With r2SCAN meta-GGA, we obtain for tetragonal YPtCuGa2 in P4/nmm, no. 129 an electrons per atom (filled shells, Ga 4s) of 1.2, a band centre from the Fermi level (filled shells, Ga 4s) of -6.88 eV, an electrons per atom (filled shells, Ga 4p) of 2.4 and a band centre from the Fermi level (filled shells, Ga 4p) of -3.18 eV.